Computed values

Compound & Space group & observed & Theory & Shear modulus G [GPa] & Modulus of elasticity in tension [GPa] \\
\hline
Li4NbO5 & P1, triclinic & - & DFT-r2SCAN & 48 & 121 \\
ZnMo2O7 & R-3, rhombohedral & - & DFT-r2SCAN & 17 & 39 \\
LaZnPO & P4/nmm, tetragonal & - & DFT-r2SCAN & 45 & 113 \\
B35 iron germanide & - & - & DFT-r2SCAN & 65 & 165 \\
Be2SeS & I-42d & - & DFT-r2SCAN & 63 & 153 \\
WFe3Pd4 & I4/mmm, tetragonal & - & DFT-r2SCAN & 92 & 238 \\
LiAlO2 & I-42d & - & DFT-r2SCAN & 60 & 150 \\
P4S10 & Cc & - & r²SCAN+D4 & 3 & 8 \\
MoRu3P2 & Pmc2_1, orthorhombic & - & DFT-r2SCAN & 124 & 323 \\
Sr3Ti2VN6 & P4/nmm & - & DFT-r2SCAN & 51 & 136 \\
CuCr4VS8 & F-43m, cubic & - & DFT-r2SCAN & 42 & 109 \\
Hf5MnSb3 & P6_3/mcm, hexagonal & - & DFT-r2SCAN & 52 & 138 \\
AlV2O4 & I4_1/amd, tetragonal & - & r²SCAN+U & 93 & 243 \\
CsBi & P212121 & - & r²SCAN+rVV10 & 4 & 12 \\
Ta4Mn7Si & P-3m1, trigonal & - & DFT-r2SCAN & 128 & 314 \\
Cu3MnInSnO6 & C2 & - & r²SCAN+U & 39 & 107 \\
SrMoN2 & Pna21 & - & DFT-r2SCAN & 32 & 86 \\
RuO(PO4) & C2/c, monoclinic & - & DFT-r2SCAN & 54 & 135 \\
pre-perovskite lead titanate & - & PbTiO3 (P4mm): Young's modulus 81 GPa (298 K) & DFT-r2SCAN & 42 & 104 \\
Mo3Re2C4 & P6_3/mmc, hexagonal & - & DFT-r2SCAN & 258.3 & 633 \\
NbFeB2 & Pnma & - & DFT-r2SCAN & 154 & 376 \\
TiFeAl & P-3m1, trigonal & - & DFT-r2SCAN & 91 & 221 \\
KTa20Te10 & I4/m, tetragonal & - & DFT-r2SCAN & 19 & 48 \\
SrPb3Se4 & Pm-3m & - & r²SCAN+rVV10 & 29 & 73 \\
ZrOsTe & F-43m, cubic & - & DFT-r2SCAN & 73 & 191 \\
LiCuMn2O4 & C2/m, monoclinic & - & r²SCAN+U & 53 & 138 \\
Ti4BN2 & Cmcm, orthorhombic & - & DFT-r2SCAN & 147 & 365 \\
Co5Ti7N6 & P4/mmm, tetragonal & - & DFT-r2SCAN & 149 & 371 \\
Li6Ni3Fe5CrO15 & P-1, triclinic & - & r²SCAN+U & 90 & 225 \\
Sr4Be4Si19 & I-43m, cubic & - & DFT-r2SCAN & 60 & 144 \\
Rh4CdZn4 & I4mm, tetragonal & - & DFT-r2SCAN & 67 & 176 \\
Cs4Mg3F10 & Cmce & - & DFT-r2SCAN & 19 & 48 \\